First-principles data

At the PBEsol level, Ba2SrLu2O5Te (space group I4/mmm) shows an energy relative to the composition-weighted average of Sr3Lu2O5Te and Ba3Lu2O5Te in their P4/mmm forms of -16.29 meV/atom.